We ran LAK on r2SCAN geometries on an In atom (neighbours O at 2.05, 2.06, 2.10, 2.27 and 2.30 Å; nearest metal Ga at 2.90 Å; 3.81 Å from the defect) at an O vacancy (charge +1; the missing O was bonded to 1 In and 2 Ga; nearest metals Ga at 1.6 Å, In at 2.1 Å, Ga at 2.8 Å, In at 3.4 Å and Ga at 3.5 Å) in amorphous InGaO_x (In/Ga = 1/1) (remark: not checked against measurements; a learned potential made the glass; the isotropic part lacks core polarization) and found that its isotropic ¹¹⁵In hyperfine coupling is 83.0 MHz, its principal ¹¹⁵In hyperfine value (smallest in size) is 81.0 MHz, its principal ¹¹⁵In hyperfine value (middle in size) is 82.0 MHz and its principal ¹¹⁵In hyperfine value (largest in size) is 87.0 MHz.